DFT results

Task: estimate the DFT (PBEsol) result for GaCuRhTi (F-43m) ((111) plane strained biaxially by -2.4%) (remark: without LO-TO splitting).
Answer: highest optical phonon frequency at Γ 255 cm-1

Q: What does HISS+SOC give for AuRb2H5 (I4mm) (remark: without LO-TO splitting)?
A: The highest optical phonon frequency at Γ is 2157 cm-1.

Q: What does DFT (PBEsol) give for MoZrCN (P31m) (remark: without LO-TO splitting)?
A: The highest optical phonon frequency at Γ is 793 cm-1.

Task: estimate the MACE-MPA-0 (machine-learned potential) result for Sc2BaO2 (I4/mmm) (remark: without LO-TO splitting).
Answer: highest optical phonon frequency at Γ 491 cm-1

Task: estimate the PET-OMat-S (machine-learned potential) result for BaMgO2 (Pnma) (remark: without LO-TO splitting).
Answer: highest optical phonon frequency at Γ 664 cm-1

Task: estimate the r²SCAN+D3(BJ) result for CH2N4 (P1) (under an applied pressure of 6 GPa) (remark: without LO-TO splitting).
Answer: highest optical phonon frequency at Γ 3364 cm-1

Task: estimate the DFT-LDA result for ordered KSnP0.5Sb0.5 (P3m1) (remark: without LO-TO splitting).
Answer: highest optical phonon frequency at Γ 280 cm-1

Task: estimate the DFT (PBEsol) result for IrCoRu2Mo2Si6 (Fmm2) (remark: without LO-TO splitting).
Answer: highest optical phonon frequency at Γ 378 cm-1

Q: What does DFT (r2SCAN) give for Ga2CS (I-42d) (-2.4% biaxial strain in the (100) plane) (remark: without LO-TO splitting)?
A: The highest optical phonon frequency at Γ is 723 cm-1.

Q: What does DFT (PBEsol) give for Ga2In5Sb3As4 (R3m) (-3.6% uniaxial strain parallel to [0001]) (remark: without LO-TO splitting)?
A: The highest optical phonon frequency at Γ is 248 cm-1.

Task: estimate the DFT (PBEsol) result for Al6N5As (P31m) (remark: without LO-TO splitting).
Answer: highest optical phonon frequency at Γ 712 cm-1

Task: estimate the DFT (r2SCAN) result for Co2RhNi3Mg6 (Immm) (remark: without LO-TO splitting).
Answer: highest optical phonon frequency at Γ 347 cm-1